Sc2PbTiO6 (R3), +3.6% biaxial strain in the (0001) plane, other dimensions held | r2SCAN | lowest optical-branch frequency at the BZ center (negative for an imaginary mode): 56.69 cm^-1 | average high-frequency dielectric constant: 5.540 | mean long-wavelength refractive index: 2.354 | refractive index difference n$_{e}$ − n$_{o}$: -0.126
Bi$_{2}$AsN (No. 123) | PET-OMat-S (machine-learned potential) | lowest optical-branch frequency at the BZ center (negative for an imaginary mode): -273.8 cm^-1
AlCa$_{3}$O (No. 221) | SOGGA | lowest optical-branch frequency at the BZ center (negative for an imaginary mode): 149.2 cm^-1
CuLaO$_{2}$ (No. 194) | r2SCAN | lowest optical-branch frequency at the BZ center (negative for an imaginary mode): 34.58 cm^-1 | orientation-averaged phonon thermal conductivity at room temperature: 12.46 W/m·K | κ$_{L}$ (⊥ c, 300 K): 12.10 W/m·K | c-axis phonon thermal conductivity κ$_{ph}$ at room temperature: 13.16 W/m·K | mean κ$_{lat}$ of the monoisotopic crystal at room temperature: 12.50 W/m·K
ordered Cd$_{0.2}$Zn$_{0.8}$Te (No. 160) | Stillinger-Weber (force field) | lowest optical-branch frequency at the BZ center (negative for an imaginary mode): 30.42 cm^-1
magnesium indium selenide (No. 111) | HSE06 | lowest optical-branch frequency at the BZ center (negative for an imaginary mode): 57.69 cm^-1
Zn$_{3}$Be$_{2}$Se$_{4}$Te (No. 160), -2% biaxial strain in the (11-20) plane | r2SCAN | lowest optical-branch frequency at the BZ center (negative for an imaginary mode): 40.21 cm^-1
In3AlP4 (P-4m2) | PBEsol | lowest optical-branch frequency at the BZ center (negative for an imaginary mode): 59.65 cm^-1 | orientation-averaged phonon thermal conductivity at room temperature: 29.71 W/m·K | κ$_{L}$ (⊥ c, 300 K): 32.86 W/m·K | c-axis phonon thermal conductivity κ$_{ph}$ at room temperature: 23.41 W/m·K | mean κ$_{lat}$ of the monoisotopic crystal at room temperature: 29.80 W/m·K
ordered In$_{0.75}$Al$_{0.25}$P$_{0.25}$As$_{0.75}$ (No. 160) | LDA | lowest optical-branch frequency at the BZ center (negative for an imaginary mode): 37.03 cm^-1
Ba3GeS4O (R3m) | PBEsol | lowest optical-branch frequency at the BZ center (negative for an imaginary mode): 34.34 cm^-1
Zr2WC2 (R3m) | HSE06 | lowest optical-branch frequency at the BZ center (negative for an imaginary mode): 100.8 cm^-1
ordered In$_{0.5}$Ga$_{0.5}$SeI (No. 8), +1.5% biaxial strain in the (010) plane, other dimensions held | LDA | lowest optical-branch frequency at the BZ center (negative for an imaginary mode): 22.87 cm^-1